{"formula": "hydroxylated α-Al2O3(0001) termination with 15.3 μ-OH/nm²", "case": "Al atom (bonded to 3 I, and to 3 O of the surface) of intact adsorbed AlI3, surface coverage 0.73 nm⁻²", "xc": "r²SCAN ΔSCF on r²SCAN+rVV10 geometries", "remark": "not checked against measurements", "aluminum 2p3/2 core-electron binding energy shift (ΔCEBE) from Al bonded to 3 I in gaseous AlI3 [eV]": -2.85, "initial-state term of ΔEB(Al 2p3/2) relative to Al attached to 3 I in AlI3 gas [eV]": -2.18, "Al 2p3/2 final-state shift (screening part only) vs. Al bonded to 3 I in AlI3(g) [eV]": -0.67}